DFT results

r²SCAN+U gives the (311) surface plane of spinel CdFe2O4 (top layer half a plane of Fe, then 2 O) a surface formation energy of 1.26 J/m^2.

DFT (r2SCAN) gives the (131) surface of Ni5O6 [C2/m] (ending in O over Ni5O4) a Δz of surface O (positive away from the slab center) of 0.04 angstrom.

r²SCAN+rVV10 with HSE06 band edges predicts that Eu on Ba's site in BaB2Se4 [Cccm] has a zero-phonon line for electron capture in charge state +1 of 2.12 eV, a reorganisation energy λ for electron capture by a centre of charge +1 of 0.15 eV, an emission peak energy for radiative electron capture in charge state +1 of 1.97 eV and a full width at half maximum of the emission band at 300 K for electron capture at charge +1 of 0.21 eV.

r²SCAN with HSE06 band edges gives an interstitial hydrogen atom in BaTaF7 [Pa-3] (Δμ at the growth limit of lowest defect ΔHf) a ΔEf(q = +1) with the Fermi energy at the VBM of -3.75 eV, a ΔEf(q = 0) with the Fermi energy at the VBM of 3.13 eV and a ΔEf(q = -1) with the Fermi energy at the VBM of 8.52 eV.

DFT (r2SCAN) predicts that the (001) surface plane of TiGeSi [Cmcm] (top layer TiGeSi, then TiGeSi) has a Δz of surface Ti (positive away from the slab center) of -0.13 angstrom, a Δz of surface Ge (positive away from the slab center) of 0.19 angstrom and a Δz of surface Si (positive away from the slab center) of -0.07 angstrom.

r²SCAN+rVV10 predicts that SnIrS4 [C2/m] has a magnetization M of 0.05 μ_B/atom.

hybrid DFT (HSE06) predicts that the (001) surface of Ba2UO2(PO4)2 [C2/m] (ending in O over O and Ba, from the bulk band edges) has an E_vac − E_VBM of 7.52 eV.

DFT (r2SCAN) predicts that the (010) surface plane of ordered Sc0.25Al0.75N [Cm] (top layer ScAl3N4, then ScAl3N4, from the bulk band edges) has an E_vac − E_VBM of 5.31 eV.